Mn₄NbZr (F4̄3m), ↑↑↓↓ by rev-vdW-DF2 => electronic DOS in a window of about ±0.2 eV centered on the Fermi energy 1.806 states/eV per atom, max. atomic spin moment ms 0.000 Bohr magnetons
hexagonal tungsten carbide (P6̄m2), uniaxially strained by +3% along [112̄0] by HSE12s => electronic DOS in a window of about ±0.2 eV centered on the Fermi energy 0.094 states/eV per atom, total energy per atom referenced to zero strain 19.61 meV atom⁻¹, uniaxial stress (tension positive) 19.34 GPa
HgCs₂F₆ (Fm3̄m) by PBEsol => electronic DOS in a window of about ±0.2 eV centered on the Fermi energy 1.101 states/eV per atom
NiCoRu₂Si₄ (Cmmm) by PBEsol (remark: doubtful: the average over energy may be far from the value at the Fermi level itself, and can even change the other way) => electronic DOS in a window of about ±0.2 eV centered on the Fermi energy 0.635 states/eV per atom
AlZnBa₂ (Imm2), -2.25% isotropic strain within the (100) plane by HSE06 (remark: doubtful: the k-mesh, or the interpolation on it, may be too coarse) => electronic DOS in a window of about ±0.2 eV centered on the Fermi energy 0.545 states/eV per atom, mean magnitude of the group velocity on the Fermi surface 4.304 10⁵ m/s, total energy per atom referenced to zero strain 6.570 meV atom⁻¹
Cu₈Ag (I4/mmm) by LDA => electronic DOS in a window of about ±0.2 eV centered on the Fermi energy 0.276 states/eV per atom
Ti4CdSb (P-6m2) by r2SCAN => electronic DOS in a window of about ±0.2 eV centered on the Fermi energy 0.964 states/eV per atom
MoOs3 (Pmmn), +0.75% biaxial strain in the (100) plane by HSE06 => electronic DOS in a window of about ±0.2 eV centered on the Fermi energy 0.622 states/eV per atom, total energy per atom referenced to zero strain 3.892 meV atom⁻¹, average in-plane normal stress (+ tensile, − compressive) 5.873 GPa
In₂AuSc₃ (P4/mmm) by r2SCAN => electronic DOS in a window of about ±0.2 eV centered on the Fermi energy 0.825 states/eV per atom
B19 PtMo, uniaxially strained by +0.5% along [100] by r2SCAN => electronic DOS in a window of about ±0.2 eV centered on the Fermi energy 0.662 states/eV per atom, mean magnitude of the group velocity on the Fermi surface 4.007 10⁵ m/s, total energy per atom referenced to zero strain 0.600 meV atom⁻¹, uniaxial stress (tension positive) 2.489 GPa
Si₂BGe (C2/m), cell parameters taken from Si₂CGe by MS1 (remark: doubtful: a label or description may not fit the structure that was computed) => electronic DOS in a window of about ±0.2 eV centered on the Fermi energy 0.407 states/eV per atom
Au₃Pd₃Mn₂ (Pmmm) by HSE06 => electronic DOS in a window of about ±0.2 eV centered on the Fermi energy 0.201 states/eV per atom, spin polarization P close to the Fermi level 41.02 %, max. atomic spin moment ms 4.536 Bohr magnetons
AlCuPt₂ (P2/m), uniaxially strained by +1% along [001] by v2-sregTM => electronic DOS in a window of about ±0.2 eV centered on the Fermi energy 0.480 states/eV per atom, mean magnitude of the group velocity on the Fermi surface 5.144 10⁵ m/s
Ga₃AuZr₂ (R3̄m), -1.2% isotropic strain within the (112̄0) plane by HSE06 => electronic DOS in a window of about ±0.2 eV centered on the Fermi energy 0.318 states/eV per atom
GaAlAsBi (Pmn2₁) by GAM => electronic DOS in a window of about ±0.2 eV centered on the Fermi energy 0.030 states/eV per atom
ordered Cu₃Si₀.₅Ge₀.₅ (Pmm2), uniaxially strained by -3% along [100] by PBEsol => electronic DOS in a window of about ±0.2 eV centered on the Fermi energy 0.274 states/eV per atom, total energy per atom referenced to zero strain 6.018 meV atom⁻¹, uniaxial stress (tension positive) -5.279 GPa
Ti4WMn5 (P4/mmm) by rev-vdW-DF2+SOC => electronic DOS in a window of about ±0.2 eV centered on the Fermi energy 0.920 states/eV per atom, max. atomic spin moment ms 0.574 Bohr magnetons, largest orbital moment magnitude on any atom 0.012 Bohr magnetons
Pd2BiTe (P-6m2), +2.4% uniaxial strain along [1-100], other dimensions held by LDA => electronic DOS in a window of about ±0.2 eV centered on the Fermi energy 0.541 states/eV per atom, mean magnitude of the group velocity on the Fermi surface 5.632 10⁵ m/s
CrVHfN3 (P3m1) by r2SCAN => electronic DOS in a window of about ±0.2 eV centered on the Fermi energy 0.419 states/eV per atom, spin polarization P close to the Fermi level 15.76 %, max. atomic spin moment ms 2.348 Bohr magnetons
WNbSe₄ (Cm), cell parameters taken from NbWS₄ by r2SCAN+rVV10 => electronic DOS in a window of about ±0.2 eV centered on the Fermi energy 0.434 states/eV per atom
AuBaO₂ (Cmmm) by LDA => electronic DOS in a window of about ±0.2 eV centered on the Fermi energy 0.333 states/eV per atom
MnNiY (Pmma) by PBEsol => electronic DOS in a window of about ±0.2 eV centered on the Fermi energy 1.230 states/eV per atom, isotropic shear modulus μ (Hill approximation) 39.77 GPa, VRH Young's modulus 107.2 GPa, VRH Poisson's ratio 0.347, aggregate compressional wave velocity VP 5.057 km s⁻¹, transverse sound velocity vt of the polycrystalline aggregate 2.445 km s⁻¹
CuPtBa₂ (R3m), -2.25% isotropic strain within the (0001) plane by optB88-vdW => electronic DOS in a window of about ±0.2 eV centered on the Fermi energy 0.931 states/eV per atom, mean magnitude of the group velocity on the Fermi surface 3.015 10⁵ m/s, total energy per atom referenced to zero strain 8.376 meV atom⁻¹, average in-plane normal stress (+ tensile, − compressive) -1.659 GPa
Cu₅La (F4̄3m) by optB86b-vdW => electronic DOS in a window of about ±0.2 eV centered on the Fermi energy 0.501 states/eV per atom